Calculated properties

transition-state theory on optB88-vdW//r2SCAN+rVV10 run on bare Ru(0001), MoCl5 adsorbed on a full inhibitor layer of ethanol (bound by EtOH → C2H5O* + ½ H2; 5.7 per nm²), less one molecule per cell,, 1.57 nm² cell, gas at 10 Pa (remark: not checked against measurements; the inhibitors move aside, over an unknown barrier; with estimated vibrations) finished: log10 θeq of the intact molecule at 400 °C, neglecting reactions = 0.0
transition-state theory on r2SCAN+rVV10 run on amorphous SiO2 with 4.1 OH per nm², reaction [C2H3O2]* + CoCp2 → C5H5* + [C2H3O2]Co(C5H5) (CoCp2 = bis(cyclopentadienyl)cobalt) at a full inhibitor layer of acetic acid (bound by AcOH + OH* → C2H3O2* + H2O; 3.4 per nm²), less one molecule per cell,, 1.45 nm² cell, gas at 10 Pa (remark: not checked against measurements; a higher saddle may lie on the way; from a constrained structure, not a true saddle; one patch of a glass that a learned potential made; the slab has a lower form; with estimated vibrations) finished: log10 of the attempt frequency for reaction from the adsorbed state in s⁻¹ at 250 °C = 11.2, log10 of the forward rate constant from the adsorbed state (s⁻¹) at 250 °C = -9.1
r2SCAN with semicore states run on reduced-density amorphous InGaZnO4 (ρ = 5.24 g cm⁻³), In atom (bonded to 5 O at 2.06 to 2.23 Å), pristine, quenched model 4 (remark: such values missed their lab check, which had only other elements; a learned potential made the glass) finished: ¹¹⁵In quadrupolar coupling constant C_Q = -178 MHz
HSE06 ΔSCF run on all-amorphous HfO2-on-Al2O3 stack, Hf atom (bonded to 4 O at 1.94 to 2.11 Å; 2.0 Å from the defect's centre; 0.7 Å into the amorphous HfO2 from the interface) at an O vacancy (charge 0; 1.0 Å into the amorphous Al2O3 from the interface) in a stack (remark: atoms' shifts narrowly missed their lab check; one small model of the interface; the frozen core made Hf's shifts 21% too large in test molecules) finished: ΔEB(Hf 4f) referenced to the average line position inside the a-HfO2 layer without the defect = -0.53 eV
PBEsol on HSE06 geometries run on monoclinic HfO2 (P21/c), N on O's site next to Si on Hf's site, charge 0, spin 1/2, on the O site with 4 Hf at a mean 2.20 Å, about C1 symmetry, nucleus: Hf with 6 O at 2.03 to 2.23 Å and 1 N at 2.44 Å, 2.44 Å from the atom with the most spin (remark: this charge is never the stable one) finished: site spin magnetisation (Voronoi-cell integration) = 0.006 electrons
harmonic transition-state theory on rev-vdW-DF2 run on elementary step MoHI3* + * → MoI3* + H* on Mo(110) (remark: this method missed its lab check on barriers) finished: lg(k_fwd/s⁻¹) at 200 °C = 10.3, lg(k_fwd/s⁻¹) at 300 °C = 10.8, lg(k_fwd/s⁻¹) at 400 °C = 11.2
rev-vdW-DF2//r2SCAN+rVV10 run on otherwise Br-saturated Si(001)(2×1), reaction SiHCl3(g) → SiHCl2* + Cl* (dissociative adsorption) at the two atoms of one dimer (bare Si and bare Si), 2.36 nm² slab cell (remark: r2SCAN+rVV10 missed its lab check on barriers) finished: activation energy with respect to the adsorbed reactant = 0.31 eV, ΔETS with reactants at infinite separation as reference = -0.25 eV, backward reaction barrier = 1.53 eV, energetic span δE, max(Ej − Ei) with state j after state i = 0.31 eV